Calculations on Zn/Si co-doped rocksalt GaN with 4.17% Zn and 4.17% Si on the cation sites (stress-free, one quasi-random Ga44Zn2Si2N48 cell) with r²SCAN+rVV10 yield a volume per cation site of 18.56 Å³.
Calculations on the isolated neutral P–I diatomic system (lowest electronic state found, classical scattering by the repulsive part of the potential, by centre-of-mass energy) with scalar-relativistic MP2 (remark: not checked against measurements) yield a momentum-transfer cross section (at 100 eV) of 4.53 Å², a momentum-transfer cross section (at 300 eV) of 2.63 Å² and a momentum-transfer cross section (at 1000 eV) of 1.33 Å².
Calculations on interstitial Rh in beta-Si3N4 (P63/m) (net spin 1 μB at charge -2 and 0 μB at charge -3) with HISS (remark: one charge is never the lowest (negative U); the same atoms are lower as another defect; such values missed their lab check) yield a relaxation energy (charge -2, from the geometry of charge -3) of 1.01 eV, a Huang Rhys factor (charge -2, from the geometry of charge -3) of 22, an effective phonon energy (charge -2, along the -2/-3 configuration coordinate) of 40 meV, a relaxation energy (charge -3, from the geometry of charge -2) of 1.49 eV, a Huang Rhys factor (charge -3, from the geometry of charge -2) of 21 and an effective phonon energy (charge -3, along the -2/-3 configuration coordinate) of 67 meV.
Calculations on gaseous GaHEt2 (name: diethylhydridogallium) with r²SCAN-D4//ωB97X-D3(BJ) (remark: not checked against measurements; the ion is at best metastable) yield an adiabatic electron affinity of 0.17 eV and an anion vertical detachment energy of 0.86 eV.